compound; symmetry; system; theory; electron affinity [eV]
(010) Ga2InP3 surface; Imm2, #44; d_slab = 17.7 Å; optB88-vdW; 4.39
(10-10) K2O7Pb2Si2 surface; P-3, #147; d_slab = 14.9 Å; GGA-PBEsol; 1.65